Calculated properties

DD-PBE0 on HSE06 geometries predicts that Cu_i in α-alumina (R-3c, no. 167) (charge +2, spin 1/2, about Ci symmetry, nucleus: Cu with 6 O at 1.93 to 2.06 Å and 2 Al at 2.25 Å, part of the defect and with the most spin) (remark: not checked against measurements) has a nuclear quadrupole coupling constant e²qQ/h of ⁶³Cu of 134 MHz.
PBEsol on HSE06 geometries predicts that Cu_Ga in β-gallium oxide (C2/m, no. 12) (charge 0, spin 1, on the Ga site with 6 O at a mean 2.00 Å, about Cs symmetry, nucleus: Cu with 6 O at 1.94 to 2.05 Å, part of the defect and with the most spin) (remark: not checked against measurements) has a nuclear quadrupole coupling constant e²qQ/h of ⁶³Cu of 6.35 MHz.
DD-PBE0 on HSE06 geometries gives Cu_Zr in m-zirconia (charge +2, spin 3/2, about C1 symmetry, nucleus: Cu with 4 O at 1.80 to 1.84 Å, part of the defect, 1.84 Å from the atom with the most spin) (remark: not checked against measurements; a lower, rearranged state exists; the ground state is unsure) a nuclear quadrupole coupling constant e²qQ/h of ⁶³Cu of 91.5 MHz.
PBEsol on HSE06 geometries predicts that Cu on Ge's site in rutile GeO2 (P42/mnm) (charge -1, spin 1, about D2h symmetry, nucleus: Cu with 6 O at 1.94 to 1.96 Å, part of the defect and with the most spin) (remark: not checked against measurements) has a nuclear quadrupole coupling constant e²qQ/h of ⁶³Cu of -7.66 MHz.